Calculated properties

| formula | case | functional | remark | result |
|---|---|---|---|---|
| (10-10) face of AlN with one F adsorbed on each topmost Al site and one H on each topmost N site | etch step *AlF + HCl(g) → *AlF-Cl + H (on 1 N) (HCl splitting its H-Cl bond), simulation cell of 0.93 nm² | r²SCAN+rVV10 | not checked against measurements | energy of adsorption before reaction (negative = favourable) -0.45 eV; relative energy of the product (separated reactants = 0) 0.51 eV |
| adsorbate-free Ru(0001) | reaction HfCl4 → HfCl3* + Cl* (dissociative adsorption), A = 1.01 nm² per surface cell | RPBE//r²SCAN+rVV10 | not checked against measurements | ΔE_ads before reaction (negative if bound) -0.60 eV; product energy referenced to the separated reactants -0.53 eV; reaction energy ΔE, separated reactants → product, at the most favorable site found -0.67 eV |
| pristine NiO(100) surface | ligand transfer O* + Hhfac → O-H* + hfac*, which hands hfac to a top Ni atom (originally bonded to 5 O), surface area of 1.38 nm² per cell | RPBE//r²SCAN+rVV10 | not checked against measurements | adsorption energy of the reactant in the initial state, negative when bound 0.70 eV; energy of reaction, separated reactants to product 0.65 eV |
| ScF3(100) at its fivefold site | ligand transfer F* + SiCl2(CH3)2 → Cl* + SiFCl(CH3)2, which hands Cl to a top Sc atom (originally bonded to 5 F), 1.62 nm² cell | ωB97M-V//r²SCAN+rVV10 | not checked against measurements | adsorption energy of the reactant in the initial state, negative when bound -0.98 eV; ΔEr from isolated reactants to desorbed products -0.47 eV; reaction energy from the separated reactants to the adsorbed products, before desorption -1.13 eV; E_des of the gaseous product 0.67 eV |
| LiF (100) | ligand transfer F* + HCl → Cl* + HF, which hands Cl to a top Li atom (originally bonded to 5 F), surface area of 1.18 nm² per cell | rev-vdW-DF2//r²SCAN+rVV10 | not checked against measurements | adsorption energy of the reactant in the initial state, negative when bound -0.28 eV; ΔEr from isolated reactants to desorbed products 0.37 eV; reaction energy from the separated reactants to the adsorbed products, before desorption 0.00 eV; E_des of the gaseous product 0.37 eV |
| InF3(01-12) | ligand transfer F* + Hhfac → hfac* + HF, which hands hfac to a top In atom (originally bonded to 6 F), 1.17 nm² cell | r²SCAN+rVV10 | not checked against measurements | adsorption energy of the reactant in the initial state, negative when bound -0.94 eV; reaction energy from the separated reactants to the adsorbed products, before desorption -0.77 eV; reaction energy ΔE = E(separated products) − E(separated reactants), lowest-energy surface structure found -0.40 eV |
| hydroxylated anatase TiO2(001) surface with a terminal OH density of 4.7 nm⁻² | reaction OH* + EtSH → SEt* + H2O (surface group's replacement), A = 1.28 nm² per surface cell | ωB97M-V//r²SCAN+rVV10 | not checked against measurements | ΔE_ads before reaction (negative if bound) -0.65 eV; reaction energy after desorption of the gaseous product, relative to the separated reactants 0.41 eV; reaction energy from separated reactants to adsorbed products, before desorption -0.02 eV; product desorption energy 0.43 eV |
| Si(111), with one CH3 on each top Si atom | etch step (*Si)3Si(CH3) + HF(g) → (*Si)3SiF + CH4(g) (HF replacing CH3), 1.15 nm² cell | HSE06-D3(BJ)//r²SCAN+rVV10 with a CCSD(T) cluster correction | not checked against measurements | energy of adsorption before reaction (negative = favourable) -0.11 eV; relative energy of the separated products (separated reactants = 0) -1.34 eV; reaction energy from separated reactants to adsorbed products -1.46 eV; desorption energy of the gas-phase product 0.12 eV |
| surface-fluorinated β-Ga2O3(010), 11.6 F nm⁻² | ligand transfer F* + SnCl4 → Cl* + SnFCl3, which hands Cl to a top Ga atom (originally bonded to 3 F and 2 O), surface area of 1.37 nm² per cell | HSE06-D3(BJ)//r²SCAN+rVV10 | not checked against measurements; the surface is metastable, as it has a lower form | adsorption energy of the reactant in the initial state, negative when bound -1.33 eV; ΔEr from isolated reactants to desorbed products -0.10 eV; reaction energy from the separated reactants to the adsorbed products, before desorption -1.47 eV; E_des of the gaseous product 1.37 eV |
| β-Si3N4(0001) with 6.0 NH2 and 6.0 NH per nm² | reaction N-Ta(NtBu)(NEt2)2* + NH3 → N-Ta(NtBu)(NH2)(NEt2)* + HNEt2 (co-reactant's ligand exchange; following N-H* + Ta(NtBu)(NEt2)3 → N-Ta(NtBu)(NEt2)2* + HNEt2; the grafted Ta is bonded to one NH of the surface), 1.50 nm² cell | rev-vdW-DF2//r²SCAN+rVV10 | not checked against measurements | ΔE_ads before reaction (negative if bound) -0.49 eV; reaction energy after desorption of the gaseous product, relative to the separated reactants 0.15 eV; energy of the separated products relative to the separated reactants, at the best site found 0.11 eV; reaction energy from separated reactants to adsorbed products, before desorption 0.18 eV; product desorption energy -0.03 eV |
| amorphous HfO2 surface with an F coverage of 6.7 nm⁻² | ligand transfer F* + AlCl(CH3)2 → Cl* + AlF(CH3)2, which hands Cl to a top Hf atom (originally bonded to 5 F and 1 O), surface area of 1.19 nm² per cell | RPBE//r²SCAN+rVV10 | not checked against measurements; one patch of a glass that a learned potential made; the surface is metastable, as it has a lower form | adsorption energy of the reactant in the initial state, negative when bound -0.65 eV; ΔEr from isolated reactants to desorbed products 0.09 eV; reaction energy from the separated reactants to the adsorbed products, before desorption -0.87 eV; E_des of the gaseous product 0.96 eV |
| unpassivated clean GaAs(110) surface | reaction Zn(CH3)2(g) → ZnCH3* + CH3* (dissociative adsorption; ZnCH3 goes to the As atom and CH3 to the Ga atom) at two top atoms that surface each other across a trough (bare Ga and bare As), A = 1.35 nm² per surface cell | rev-vdW-DF2//r²SCAN+rVV10 | not checked against measurements | ΔE_ads before reaction (negative if bound) -0.47 eV; product energy referenced to the separated reactants -0.63 eV |
| bare W(110) | reaction HfCl4 → HfCl3* + Cl* (dissociative adsorption), 1.13 nm² cell | r²SCAN+rVV10 | not checked against measurements | ΔE_ads before reaction (negative if bound) -3.09 eV; product energy referenced to the separated reactants -3.03 eV; reaction energy ΔE, separated reactants → product, at the most favorable site found -3.20 eV |
| otherwise H-covered Si0.75Ge0.25(001)-2×1, strained to the lattice of Si (−1.0%) | reaction SiH2Cl2(g) → SiH2Cl* + Cl* (dissociative adsorption) at the two atoms of one dimer (bare Ge and bare Ge), 2.36 nm² cell | r²SCAN+rVV10 | not checked against measurements; one random arrangement of the alloy | ΔE_ads before reaction (negative if bound) -0.41 eV; product energy referenced to the separated reactants -1.64 eV |
| pristine NiAl(110) surface | etch step CH3F(g) → CH3 (on 1 Al and 2 Ni) + F (on 1 Al) (CH3F breaking its C-F bond), surface area of 0.92 nm² per cell | RPBE//r²SCAN+rVV10 | not checked against measurements | adsorption energy of the reactant in the initial state, negative when bound 0.15 eV; energy of reaction, separated reactants to product -0.76 eV |
| otherwise H-saturated Ge(110) | reaction Sb(CH3)3(g) → Sb(CH3)2* + CH3* (dissociative adsorption) at two bonded surface atoms (bare Ge and bare Ge), A = 1.36 nm² per surface cell | RPBE//r²SCAN+rVV10 | not checked against measurements | ΔE_ads before reaction (negative if bound) -0.14 eV; product energy referenced to the separated reactants -0.84 eV |
| amorphous SiO2 with a surface OH concentration of 4.1 × 10¹⁴ cm⁻² | etch step (*O)3SiF + NH3(g) → (*O)2SiF(NH2) + *OH (NH3 breaking the Si-O back bond), at the Si atom initially bonded to one F (1.58 Å) and three O (1.60, 1.61, 1.63 Å), 1.61 Å bond cleaved, 1.45 nm² surface cell | RPBE//r²SCAN+rVV10 | not checked against measurements; one patch of a glass that a learned potential made; one site of one small amorphous model; the reference surface relaxed to a lower form; the surface is metastable, as it has a lower form | energy of adsorption before reaction (negative = favourable) -0.31 eV; relative energy of the product (separated reactants = 0) -0.51 eV; ΔE_rxn (separated reactants → product, best site found) -0.56 eV |
| α-AlF3(11-20) | ligand transfer F* + Sn(acac)2 → acac* + SnF(acac), which hands acac to a top Al atom (originally bonded to 5 F), 1.39 nm² cell | RPBE//r²SCAN+rVV10 | not checked against measurements | adsorption energy of the reactant in the initial state, negative when bound -0.16 eV; ΔEr from isolated reactants to desorbed products -1.19 eV; reaction energy from the separated reactants to the adsorbed products, before desorption 0.48 eV; E_des of the gaseous product -1.67 eV |
| Si0.5Ge0.5(100)-(2×1), with one H on each dimer atom | etch step (*Si)2(*SiH)GeH + H2O(g) → (*Si)(*SiH)GeH(OH) + *SiH (H2O breaking the Ge-Si back bond), at a site where one Ge atom starts bonded to H at 1.54, Si at 2.40, Si at 2.41, Si at 2.44 Å, 1.22 nm² cell | r²SCAN+rVV10 | not checked against measurements; one random arrangement of the alloy | adsorption energy of the reactant in the initial state, negative when bound -0.25 eV; energy of reaction, separated reactants to product 0.64 eV |
| adsorbate-free Ag(111) | reaction MoO2Cl2 → MoO2Cl* + Cl* (dissociative adsorption), A = 1.15 nm² per surface cell | r²SCAN+rVV10 | not checked against measurements | ΔE_ads before reaction (negative if bound) -0.96 eV; product energy referenced to the separated reactants -0.98 eV |
| H-covered GaN(0001) with a 2×2 N-adatom reconstruction | reaction H(g) + H* → H2(g) (abstraction by a radical) at a surface N adatom, A = 1.05 nm² per surface cell | r²SCAN+rVV10 | not checked against measurements | ΔE_ads before reaction (negative if bound) -0.05 eV; reaction energy after desorption of the gaseous product, relative to the separated reactants 0.18 eV; reaction energy from separated reactants to adsorbed products, before desorption 0.13 eV; product desorption energy 0.05 eV |
| pristine (-111) facet of monoclinic-phase ZrO2 | etch step COF2(g) → COF (on 1 O and 1 Zr) + F (on 1 Zr) (COF2 breaking its C-F bond), simulation cell of 1.33 nm² | rev-vdW-DF2//r²SCAN+rVV10 | not checked against measurements | energy of adsorption before reaction (negative = favourable) -0.58 eV; relative energy of the product (separated reactants = 0) -2.74 eV |
| hydroxylated α-Al2O3(0001), with 15.3 bridging OH per nm² | reaction O-H* + AlMe2(OiPr) → O-AlMe2* + iPrOH (first ligand exchange), in-plane supercell area of 1.37 nm² | rev-vdW-DF2//r²SCAN+rVV10 | not checked against measurements | pre-reaction adsorption energy (negative = energetically favorable) -2.04 eV; ΔE from infinitely separated reactants to infinitely separated products -0.54 eV; E(separated products) − E(separated reactants) at the best site found -0.96 eV; reaction energy from isolated reactants to adsorbed products (before desorption) -1.83 eV; gaseous product desorption energy 1.28 eV |
| otherwise H-covered 4H-SiC(000-1) with bilayer steps | reaction NH3(g) → NH2* + H* (dissociative adsorption; NH2 goes to the Si atom and H to the C atom) at an atom of a step's edge and a top atom bonded to it (bare Si and bare C), 2.62 nm² cell | RPBE//r²SCAN+rVV10 | not checked against measurements | ΔE_ads before reaction (negative if bound) -0.72 eV; product energy referenced to the separated reactants -2.53 eV |